DFT results

At the rev-vdW-DF2//r²SCAN+rVV10 level, the reaction MoO2Cl2 → MoOCl2* + O* at a full inhibitor layer of acetic acid (bound by AcOH → C2H3O2* + ½ H2; 7.6 per nm²), less one molecule per cell, on Ru(0001) (clean surface) (slab cell with a surface area of 1.57 nm²) (remark: not checked against measurements; an unconfirmed saddle; the adsorbed precursor is ionized, so this holds only at about one per cell) shows an activation energy from the adsorbed state of 0.80 eV.
At the rev-vdW-DF2//r²SCAN+rVV10 level, the etch step H2O2(g) → H2O (near the surface, with no covalent bond to it) + O (on a further Si and its neighbour Si), with the surface's Si-Si parted (the first reaction of H2O2 near the Si-Si dimer bond of (*Si)2(*SiH)SiH; biaxially strained by +2%) on Si(100)-(2×1), with one H on each dimer atom (1.23 nm² cell) (remark: r2SCAN+rVV10 missed its lab check on barriers; another bond may react more easily) shows an activation barrier relative to the adsorbed reactants of 0.60 eV, a ΔE‡ measured from the separated reactants of 0.30 eV, an E_a (reverse) of 5.01 eV and an effective activation energy E_a,eff (greatest rise from any state to any later state) of 0.60 eV.
According to rev-vdW-DF2//r²SCAN+rVV10, the reaction Me* → CH2* + H* (ligand's decomposition on a metal; following CH4 → Me* + H) on clean (110) surface of Mo (lateral cell area of 1.12 nm²) has a forward activation energy of 0.65 eV and an energy barrier of the reverse step of 0.82 eV.
At the r²SCAN+rVV10 level, the reaction C2H2(g) → C2H2* (addition to dangling bonds; one C atom bonds to each site) at two top atoms that surface each other across a trough (bare Ge and bare Ge) on H/Si(110) surface, H-covered everywhere but the reaction site (lateral cell area of 1.25 nm²) (remark: this method missed its lab check on barriers; a lower path may exist) shows an activation barrier relative to the adsorbed state of 0.08 eV, an apparent barrier referenced to separated reactants of -0.07 eV, an energy barrier of the reverse step of 2.15 eV and a ΔE‡_overall, largest rise from any state to a subsequent one of 0.08 eV.
According to rev-vdW-DF2//r²SCAN+rVV10, the reaction Si2H6(g) → SiH3* + SiH3* (dissociative adsorption) at the two atoms of one dimer (bare As and bare As) on bare c(4×4)β-reconstructed GaAs(001) surface (central member of a block of dimers, supercell area 1.28 nm²) (remark: r2SCAN+rVV10 missed its lab check on barriers) has an activation barrier relative to the adsorbed state of 1.71 eV, an apparent barrier referenced to separated reactants of 1.39 eV and a ΔE‡_overall, largest rise from any state to a subsequent one of 1.71 eV.
According to rev-vdW-DF2//r²SCAN+rVV10, the reaction O-H* + BBr3 → O-BBr2* + HBr (first ligand exchange) on silanol-terminated SiO2(101) in the α-cristobalite structure, α_OH = 4.9 OH/nm² (single silanols only) (lateral cell area of 1.63 nm²) (remark: r2SCAN+rVV10 missed its lab check on barriers) has an activation barrier relative to the adsorbed state of 0.29 eV, an apparent barrier referenced to separated reactants of -0.39 eV, a barrier for the back reaction of the adsorbed products of 0.65 eV and an overall barrier height, largest energy difference between any state and a later, higher one, counting desorption of 0.38 eV.
According to rev-vdW-DF2//r²SCAN+rVV10, the reaction N-H* + MoO2Cl2 → N-MoO2Cl* + HCl on AlN(0001) with a mixed 3:1 NH2:NH3 termination, one group on every top Al atom (slab cell with a surface area of 1.00 nm²) (remark: r2SCAN+rVV10 missed its lab check on barriers; a higher saddle may lie on the way; a lower path may exist; includes a surface proton's move; other bonds change too; the polar slab has an unscreened field; the saddle may be that of another motion) has an activation energy from the adsorbed state of 0.66 eV.
According to RPBE//r²SCAN+rVV10, the ligand transfer F* + SiCl4 → Cl* + SiFCl3, which hands Cl to a top Al atom (originally bonded to 5 F) on five-coordinate site of α-AlF3(01-12) (A = 1.92 nm² per surface cell) (remark: r2SCAN+rVV10 missed its lab check on barriers; this method's largest rise lies between other states) has an activation barrier relative to the adsorbed state of 0.45 eV, an energy of the TS referenced to the separated reactants of 0.84 eV and an E_TS − E_products(ads) of -0.11 eV.
According to RPBE//r²SCAN+rVV10, the reaction H* + H* → H2(g) (recombinative desorption) at the two atoms of one dimer (Si-H and Si-H) on H-covered Si(001)-2×1, with one P atom just under the site (lateral cell area of 2.36 nm²) (remark: r2SCAN+rVV10 missed its lab check on barriers) has a forward activation energy of 2.06 eV and a barrier for the back reaction of the adsorbed products of 1.10 eV.
At the rev-vdW-DF2//r²SCAN+rVV10 level, the reaction O-H* + hexyne → O-(hexyne·H)* (hexyne = 3-hexyne) on OH-terminated a-MoO3 (4.1 OH/nm²) as a model for molybdenum native oxide (slab cell with a surface area of 1.46 nm²) (remark: r2SCAN+rVV10 missed its lab check on barriers; one patch of a glass that a learned potential made) shows an activation energy from the adsorbed state of 0.72 eV and a transition-state energy referenced to the reactants at infinite separation of 0.22 eV.
At the r²SCAN+rVV10 level, the reaction Mo(NMe2)4 → Mo(NMe2)3* + NMe2* (Mo(NMe2)4 = tetrakis(dimethylamido)molybdenum) on Cu(111) (clean surface) (slab cell with a surface area of 0.88 nm²) (remark: this method missed its lab check on barriers; crowded by its periodic images; the saddle may be that of another motion) shows an activation energy from the adsorbed state of 0.54 eV and a transition-state energy referenced to the reactants at infinite separation of -1.31 eV.
According to HSE06-D3(BJ)//r²SCAN+rVV10, the reaction O-H* + Si(nPr)Cl3 → O-Si(nPr)Cl2* + HCl (first ligand exchange) on hydroxylated α-Al2O3(0001), with 15.3 bridging OH per nm² (1.37 nm² cell) (remark: r2SCAN+rVV10 missed its lab check on barriers) has an activation barrier relative to the adsorbed state of 1.12 eV, an apparent barrier referenced to separated reactants of 0.28 eV, a reverse activation energy from an intermediate of 1.27 eV and an overall barrier height, largest energy difference between any state and a later, higher one, counting desorption of 1.12 eV.
According to ωB97M-V//r²SCAN+rVV10, the etch step *HfCl2 + *O + HF(g) + HF(g) → *HfCl2-F + *O-H + HF(g) (HF splitting its H-F bond over HfCl2 and O, with a second HF as the proton's relay) on chlorinated monoclinic HfO2(-111), with 2.3 terminal Cl and 6.9 bridging Cl per nm² (at a site where one Hf atom starts bonded to O at 1.98, O at 2.03, O at 2.06, O at 2.17, O at 2.31, Cl at 2.42, Cl at 2.73 Å, 1.31 nm² cell) (remark: not checked against measurements; a higher saddle may lie on the way; includes the strain of a crowded layer) has an activation barrier relative to the adsorbed state of 1.42 eV, an energy of the TS referenced to the separated reactants of 0.73 eV and an E_TS − E_products(ads) of 0.68 eV.
According to rev-vdW-DF2//r²SCAN+rVV10, the ligand transfer F* + SiHCl(CH3)2 → Cl* + SiHF(CH3)2, which hands Cl to a top Zr atom (originally bonded to 5 F and 3 O) on fluorinated m-ZrO2(-111) with 18.0 F/nm² (A = 1.33 nm² per surface cell) (remark: r2SCAN+rVV10 missed its lab check on barriers; a lower path may exist; the starting site has a lower form; the surface is metastable, as it has a lower form) has an activation barrier relative to the adsorbed state of 1.50 eV, an energy of the TS referenced to the separated reactants of 0.98 eV and an E_TS − E_products(ads) of 0.43 eV.
According to optB88-vdW//r²SCAN+rVV10, the reaction HBpin → B(pin)* + H* (HBpin = pinacolborane) on W(110) (clean surface) (slab cell with a surface area of 1.13 nm²) (remark: r2SCAN+rVV10 missed its lab check on barriers) has an activation energy from the adsorbed state of 0.10 eV and a transition-state energy referenced to the reactants at infinite separation of -1.71 eV.
At the HSE06-D3(BJ)//r²SCAN+rVV10 level, the reaction O-H* + O-TiCl3* → (O)2TiCl2* + HCl (later ligand exchange; following O-H* + TiCl4 → O-TiCl3* + HCl; the grafted Ti is bonded to one O and one OH of the surface) on hydroxylated anatase TiO2(001), with 4.7 terminal OH per nm² (1.28 nm² cell) (remark: r2SCAN+rVV10 missed its lab check on barriers) shows a forward activation energy of 0.47 eV, a barrier for the back reaction of the adsorbed products of 0.42 eV and an overall barrier height, largest energy difference between any state and a later, higher one, counting desorption of 0.47 eV.